Calculations on rhombohedral germanium telluride (+1% biaxial strain in the (0001) plane, other dimensions held) with BLYP yield a calculated smallest direct gap of 0.894 eV.
With DD-RSH-CAM, we obtain for orthorhombic potassium rubidium palladium hydride KRb3Pd2H4 (Amm2) a calculated smallest direct gap of 2.660 eV.
With GW (G0W0@r2SCAN), we obtain for cubic F1 Ge1 N1 Sn1 Sr6 (F-43m) (on the lattice of Sr6SnPbNF) a calculated smallest direct gap of 0.497 eV.
Calculations on BeZn2SeTeS (Cm) with DD-RSH-CAM yield a calculated smallest direct gap of 2.895 eV.
Calculations on delafossite LaCuO2 (R-3m) (+3% uniaxial strain along [11-20]) with SCAN0 yield a calculated smallest direct gap of 4.776 eV, an E_strain of 5.919 meV/atom and a uniaxial stress (+ tensile, − compressive) of 3.815 GPa.
Calculations on rhombohedral strontium gold fluoride SrAu6F8 (R-3) with HSE06 hybrid DFT yield a calculated smallest direct gap of 0.882 eV.
With LC-ωPBE, we obtain for antifluorite Li2Te (Fm-3m) (-0.5% biaxial strain in the (001) plane) a calculated smallest direct gap of 8.675 eV, an E_strain of 0.356 meV/atom and a mean in-plane stress σ_∥ (positive = tensile) of -0.205 GPa.
Calculations on rhombohedral cadmium titanium bromide CdTiBr6 (R-3) with HSE06 hybrid DFT yield a calculated smallest direct gap of 2.326 eV, a hole effective mass (harmonic mean over directions) of 0.948 mₑ, a modulus of rigidity (Hill average) of 12.44 GPa, a Young's modulus (Voigt–Reuss–Hill average) of 31.24 GPa, an elastic constant C11 of 33.77 GPa and an elastic constant C12 of 9.54 GPa.
With DFT-LDA, we obtain for tetragonal potassium scandium chloride K2ScCl5 (P4/mmm) a calculated smallest direct gap of 3.208 eV.
With GGA-PBEsol, we obtain for orthorhombic La2 O4 Se1 Te1 Y2 (Amm2) (+2% biaxial strain in the (001) plane, other dimensions held) a calculated smallest direct gap of 2.091 eV.
Calculations on Mg2Si (Fm-3m) (+2% biaxial strain in the (111) plane) with r2SCAN0 yield a calculated smallest direct gap of 3.225 eV, an E_strain of 7.030 meV/atom and a mean in-plane stress σ_∥ (positive = tensile) of 2.700 GPa. Experiment gives unstrained Mg2Si (Fm-3m) a smallest direct gap of 2.17 eV.
Calculations on tetragonal Bi1 K2 Mg2 P1 (P4mm) with B3PW91 yield a calculated smallest direct gap of 1.806 eV.